M-phase (P21/c) ZrO2 (001) film with 6 layers of metal ions and vacuum on both sides, 2×1 in-plane supercell, bare slab, 1 Sr replacing Zr plus 1 O vacancy in a 54 Å² cell, dopants in the topmost cation layer by r²SCAN+rVV10 (remark: not checked against measurements) → E_sol (from rock-salt SrO, releasing m-ZrO2) -1.091 eV per Sr, dopant-induced shift in the vacuum-level step ΔE_vac (dopant side minus far side) -1.78 eV